## interfacial diffusion of In at the Ir(111)/α-quartz SiO2(0001) coincidence interface with O termination, surface cell ratio 13:4, misorientation 13.9°, ε1 = -0.4% and ε2 = -0.4% in SiO2
r2SCAN results
remark: this method missed its lab check; an idealized interface; metastable, as the host can rebuild around the defect; may depend on the cell's width
E_m(In_i) along [-101], interstitial or interstitialcy: 1.72 eV
E_m(In_i) along [1-21], interstitial or interstitialcy: 1.72 eV